Simulation summary

hexagonal AsFe3Pt3Sb2 (P-6, #174), in the unit cell of Fe3Ni3Sb2As
functional: optB88-vdW
net magnetic moment μ: 0.71 Bohr magnetons per atom

rhombohedral CrF6Sb (R-3, #148)
functional: TM
net magnetic moment μ: 0.38 Bohr magnetons per atom

monoclinic Cu2NiO4Si (P2/m, #10)
functional: DFT (PBEsol)
net magnetic moment μ: 0.25 Bohr magnetons per atom

tetragonal Cr2CuMnN (P4/mmm, #123)
functional: PBEsol+SOC
remark: doubtful
net magnetic moment μ: 0.18 Bohr magnetons per atom